First-principles data

With hybrid DFT (HSE06), we obtain for CoRh₂Ni₃Zn₆ (Immm) a N(E) within ~0.4 eV of E_F of 0.316 states/eV per atom and an E_mix (ref. RhNiZn₂ and CoNiZn₂, both Fm3̄m) of 7.458 meV per atom.
Calculations on Ba₂Bi₂O₂S₃ (C2/m) (-2.25% biaxial strain in the (100) plane, other dimensions held) with hybrid DFT (HSE06) yield a theoretical E_gap of 2.30 eV.